## baddeleyite (zirconium oxide), Tc incorporated on the Zr sublattice, net spin 3 μB at charge 0 and 2 μB at charge -1
r2SCAN results
remark: the host also self-traps holes; such values missed their lab check
emission linewidth at 0 K for hole capture by the -1 charge state: 0.52 eV

## amorphous HfO2 on amorphous InGa3Zn2O8, O atom (bonded to 3 Hf at 2.05 to 2.21 Å; 3.1 Å from the defect's centre; 3.4 Å into the amorphous HfO2 from the interface) at an O vacancy with added 2 F (charge 0; 1.4 Å into the amorphous HfO2 from the interface) in a stack
r2SCAN ΔSCF on HSE06 geometries results
remark: atoms' shifts narrowly missed their lab check; one small model of the interface; includes a wider rearrangement of the stack
O 1s core-level shift relative to the same atom in the defect-free structure: -0.55 eV

## diffusion of the pair of substitutional Mg and a vacancy on Ni sites in bulk CsCl-type NiAl
RPBE results
remark: not checked against measurements
migration activation energy: 2.42 eV

## amorphous In-Ga-Zn-O (In:Ga:Zn = 2:1:3), Zn atom (bonded to 5 O at 1.95 to 2.25 Å), defect-free, quenched sample 4
LAK on r2SCAN geometries results
remark: such values missed their lab check; a learned potential made the glass
⁶⁷Zn quadrupolar coupling constant C_Q: 27.8 MHz

## MgO [Fm-3m], Ga on Mg's site next to interstitial H, charge 0, atom: Ga with 1 H at 1.46 Å and 3 O at 1.93 Å, part of the defect
r2SCAN ΔSCF results
remark: such values missed their lab check, which had only other elements
Ga 2p core-level shift with respect to Ga_Mg in the +1 charge state: -0.87 eV
initial-state component of the Ga 2p XPS chemical shift, referenced to gallium substituting for magnesium in the +1 charge state: -0.56 eV
core-hole screening contribution to the Ga 2p binding-energy shift with respect to substitutional Ga_Mg with charge +1: -0.31 eV

## MgF2 surface with (110) orientation, ligand transfer F* + SOCl2 → Cl* + SOFCl, which hands Cl to a top Mg atom (originally bonded to 5 F), 1.58 nm² cell
RPBE//r2SCAN+rVV10 results
remark: r2SCAN+rVV10 missed its lab check on barriers; a lower path may exist
forward activation barrier starting from the adsorbed reactant: 1.08 eV
relative energy of the transition state, with the separated reactants as zero: 0.99 eV
reverse reaction barrier with the products still adsorbed: 0.04 eV

## amorphous In-Ga-Zn-O (In:Ga:Zn = 1:3:2), O atom (neighbours Ga at 1.85 Å (which has 4 O), Ga at 1.90 Å (4 O), Zn at 1.92 Å (4 O); 2.28 Å from the defect) at an O vacancy (charge 0; the missing O was bonded to 1 In, 1 Ga and 2 Zn; nearest metals In at 1.5 Å, Zn at 1.8 Å, Ga at 2.0 Å, Zn at 2.5 Å and Ga at 3.6 Å), 1 eV broadening, energy scale calibrated to ZnO's measured peak
r2SCAN with half a core hole results
remark: not checked against measurements; a learned potential made the glass
X-ray absorption cross-section σ at O K-edge peak 1 of 2: 1.19 Mb
O K-edge XAS peak cross-section (peak 2 of 2): 0.81 Mb

## zircon-type ZrSiO4, Al interstitial
r2SCAN results
remark: this charge state isn't settled
d_min(Al–O), q = -1: 1.71 angstrom
d_min(Al–O), q = -3: 1.81 angstrom

## Ti interstitial in a-W39Si23N38, relaxed from the largest voids, mean over sites
r2SCAN results
remark: this method missed its lab check; a learned potential made the glass; the glass settled further at some sites; single hops understate the barrier to diffusion
lowest single-hop migration barrier: 1.85 eV

## substitutional zinc on an titanium site in a-TiSi, mean over sites
r2SCAN results
remark: not checked against measurements; a learned potential made the glass
substitutional energy with respect to bulk zinc and bulk titanium: 1.46 eV

## hexagonal La2O3 [P-3m1], Co on La's site, charge +3, spin 5/2, about Cs symmetry, nucleus: La with 7 O at 2.32 to 2.75 Å, 3.4 Å from the atom with the most spin, mean of 2 alike
HSE06 results
remark: hardly checked against measurements for such a metal; a lower, rearranged state exists; the isotropic part lacks core polarization
¹³⁹La isotropic hyperfine coupling constant: 6.99 MHz
lanthanum-139 axial hyperfine parameter b (with A∥ = a + 2b): 1.79 MHz

## amorphous SiOₓ with x = 1.75 (modelled as Si40O70), one N2 molecule, at one cell's bottleneck, in a ring of 8 Si and 8 O atoms, centred 2.34 Å from the nearest atom of the undisturbed glass, closest contact N to O 2.64 Å
rev-vdW-DF2 on r2SCAN+rVV10 geometries results
remark: not checked against measurements; the glass is a bond-switching model
permeation barrier (highest point on the lowest-barrier path through the glass, relative to the free gas): 0.43 eV
diffusion energy barrier ΔE_diff (top of the easiest pathway through the glass, with the lowest-energy site as zero): 0.73 eV